Simulation summary

ordered Sb2S1.5Te1.5 in C2/m by PET-OMat-S (machine-learned potential) (remark: doubtful: it includes the strain energy of another functional's geometry) -> formation energy -0.12 eV per atom
ordered SnS0.2Se1.8 in P3m1 by PBE+D3(BJ) -> formation energy -0.38 eV per atom
In3Sc2AlN6 in P31m by DFT-LDA -> formation energy -1.01 eV per atom
Al3NbO7 in Cmmm by GGA-PBE -> formation energy -2.29 eV per atom
Zr2NbCN2 in P-3m1 by GGA-PBEsol (remark: doubtful: it includes the strain energy of another functional's geometry) -> formation energy -1.38 eV per atom
InGaAsSb in Ima2 by GGA-PBEsol -> formation energy -0.13 eV per atom
zinc-blende GaSb in F-43m by GGA-PBE -> formation energy -0.18 eV per atom [experiment: formation enthalpy -41.8 kJ/mol (298 K)]
KLaSn2O6 in I-42m by MACE-MPA-0 (machine-learned potential) -> formation energy -2.24 eV per atom